r2SCAN meta-GGA predicts that Zr6AuSn [Pm-3] has an electronic density of states near the Fermi level (within about 0.4 eV) of 0.794 states/eV per atom.
r²SCAN-L gives titanium trialuminide (TiAl3) [I4/mmm] (lattice fixed to that of CrAl3) an electronic density of states near the Fermi level (within about 0.4 eV) of 0.499 states/eV per atom.
r²SCAN+SOC gives TiTaSi [P4/nmm] an electronic density of states near the Fermi level (within about 0.4 eV) of 0.537 states/eV per atom.
GGA-PBEsol gives TaWMo2Si8 [Pmmm] an electronic density of states near the Fermi level (within about 0.4 eV) of 0.217 states/eV per atom, an isotropic shear modulus μ (Hill approximation) of 172.7 GPa, an E_Hill of 408.6 GPa, a ν (Hill average) of 0.183, a longitudinal sound velocity vl (polycrystalline) of 7.473 km/s and a transverse acoustic velocity vT in polycrystalline form of 4.654 km/s.
HSE12s gives Hf6Al3CN2 [C2/m] an electronic density of states near the Fermi level (within about 0.4 eV) of 0.254 states/eV per atom.
r2SCAN meta-GGA predicts that Zr4Al7B [P-6m2] has an electronic density of states near the Fermi level (within about 0.4 eV) of 0.326 states/eV per atom and a highest Gamma-point phonon wavenumber of the calculated cell of 483.7 cm-1.
GGA-PBEsol predicts that Ir4PdAuZn6 [I4/mmm] (uniaxial [001] strain of +2%) has an electronic density of states near the Fermi level (within about 0.4 eV) of 0.498 states/eV per atom, a ΔE vs. the undeformed cell of 2.072 meV/atom and an axial stress under uniaxial loading (tensile positive) of 2.220 GPa.
r²SCAN+D4 predicts that InAl2GaP2Bi2 [Amm2] has an electronic density of states near the Fermi level (within about 0.4 eV) of 0.066 states/eV per atom.
PBEsol+SOC gives ordered WVS0.5Se3.5 [P3m1] an electronic density of states near the Fermi level (within about 0.4 eV) of 0.308 states/eV per atom, a largest local magnetic moment (spin contribution) of 0.823 Bohr magnetons and a largest magnitude of the atomic orbital moment μL of 0.008 Bohr magnetons.
HSE06 hybrid DFT gives Ba6CoNi2Ge3 [Cm] an electronic density of states near the Fermi level (within about 0.4 eV) of 0.471 states/eV per atom and a spin polarization around the Fermi energy of 3.26 %.
r²SCAN+SOC gives MoV4 [P-1] an electronic density of states near the Fermi level (within about 0.4 eV) of 1.289 states/eV per atom.
mTASK predicts that Sc2InAl3Sb6 [Pm] has an electronic density of states near the Fermi level (within about 0.4 eV) of 0.275 states/eV per atom.
GGA-PBEsol predicts that AlInGa4P2Sb4 [Cm] has an electronic density of states near the Fermi level (within about 0.4 eV) of 0.081 states/eV per atom, an isotropic shear modulus μ (Hill approximation) of 29.56 GPa, an E_Hill of 75.34 GPa, a highest Gamma-point phonon wavenumber of the calculated cell of 340.2 cm-1, a ΔE_mix vs. P3m1 InGa2PSb2 and P3m1 AlGa2PSb2 of 0.588 meV/atom and a ν (Hill average) of 0.274.
HSE06 hybrid DFT predicts that HfZrW2V4Ge4 [I4mm] has an electronic density of states near the Fermi level (within about 0.4 eV) of 0.381 states/eV per atom.
GGA-PBEsol gives Ni2PdO4 [Cmmm] (remark: not the ground state) an electronic density of states near the Fermi level (within about 0.4 eV) of 0.464 states/eV per atom, a spin polarization around the Fermi energy of -23.07 %, an isotropic shear modulus μ (Hill approximation) of 42.18 GPa, an E_Hill of 112.1 GPa, a highest Gamma-point phonon wavenumber of the calculated cell of 591.8 cm-1 and a largest local magnetic moment (spin contribution) of 1.320 Bohr magnetons.
DFT-LDA predicts that ordered Zn0.25Cd0.75ZrBi [I4mm] has an electronic density of states near the Fermi level (within about 0.4 eV) of 0.489 states/eV per atom.